DFT results

gaseous CH3CHF2, name: 1,1-difluoroethane / r2SCAN-D4//ωB97X-D3(BJ) / adiabatic ionization energy (AIE): 11.25 eV
[NbF7]²⁻ anion in water, capped trigonal prismatic, singlet / ωB97M-V/SMD//B3LYP-D4 with no outer waters / Nb partial atomic charge (IAO): 2.18 e / average net charge per F ligand from IAO population analysis: -0.60 e